DFT results

Task: estimate the r2SCAN+rVV10 result for EuSnI4 [C2/m].
Answer: hole effective mass along [010] 8.8 mₑ

Q: What does r2SCAN+U give for rhombohedral SnScCo2O6 [R3]?
A: The ab-plane hole mass is 3.2 mₑ and the effective hole mass along the crystallographic c axis is 2.5 mₑ.

Task: estimate the r2SCAN+rVV10 result for monoclinic PdAgCl6 [C2/c].
Answer: hole effective mass along a direction 21° from [10−1] 0.93 mₑ, hole effective mass along a direction 9° from [101] 7.6 mₑ and hole effective mass along [010] 9.7 mₑ

Task: estimate the r2SCAN+rVV10 result for orthorhombic C16H14O2 [P21212].
Answer: hole effective mass along [010] 4.5 mₑ, effective hole mass along the crystallographic c axis 6.8 mₑ and hole effective mass along [100] 15 mₑ